Relaxed structures from a DFT study of the aqueous cleavage of the Si-O bond of Si(OH)3-OSiH3 (a cluster model of SiO2) by water (helped by H3PO4); 3 further explicit waters

They can include metastable forms and fragments. Learned potentials proposed many of the starting structures.

An intermediate (17 H, 12 O, 1 P and 2 Si atoms, singlet), relaxed in B3LYP-D4 in a continuum of water:
32
pbc="F F F"
O -0.068 -0.594 -2.755
Si 1.336 -0.497 -1.813
O 2.164 0.417 -3.029
O 1.508 0.828 -0.743
O 0.449 -1.333 -0.455
Si 0.999 -2.522 0.556
O -1.475 1.74 -2.843
O -1.715 -0.301 0.134
P -1.652 1.166 0.61
O -2.53 1.404 1.846
O -2.219 2.113 -0.47
O -0.176 1.514 0.967
O 2.429 -1.767 -1.773
O -1.94 0.164 3.926
O 0.69 0.152 3.361
H -0.745 -1.19 -2.401
H 2.112 0.042 -3.919
H 1.922 1.599 -1.162
H 1.119 -3.828 -0.134
H -0.025 -2.652 1.624
H 2.295 -2.166 1.181
H -0.88 2.445 -3.143
H -0.937 0.905 -2.876
H -0.784 -0.777 -0.112
H -2.306 0.857 2.73
H -1.893 1.966 -1.46
H -2.285 -0.743 3.916
H 3.198 -1.643 -2.347
H 0.553 1.238 0.258
H -0.951 0.082 3.84
H 1.24 0.703 3.939
H 0.569 0.676 2.546

An intermediate (17 H, 12 O, 1 P and 2 Si atoms, singlet), relaxed in B3LYP-D4 in a continuum of water:
32
pbc="F F F"
O -0.399 -0.634 -2.167
Si 1.104 -0.703 -1.442
O 1.894 0.226 -2.644
O 1.48 0.402 -0.232
O 0.202 -1.682 0.033
Si 0.844 -2.944 0.95
O -1.4 1.974 -1.91
O -1.756 -0.358 0.924
P -1.518 1.021 1.465
O -2.241 1.33 2.809
O -2.042 2.154 0.534
O 0.016 1.247 1.755
O 1.981 -2.107 -1.548
O -1.889 -0.39 4.705
O 1.109 2.887 -2.559
H -1.081 -1.222 -1.811
H 1.793 -0.091 -3.554
H 1.994 1.163 -0.543
H 0.808 -4.2 0.177
H -0.044 -3.047 2.131
H 2.219 -2.613 1.374
H -0.558 2.446 -2.13
H -1.171 1.029 -2.062
H -0.609 -1.179 0.425
H -2.09 0.649 3.553
H -1.761 2.089 -0.469
H -1.885 -1.292 4.344
H 2.75 -2.07 -2.136
H 0.62 0.907 1.02
H -1.018 -0.288 5.124
H 1.457 1.973 -2.693
H 1.19 3.322 -3.421
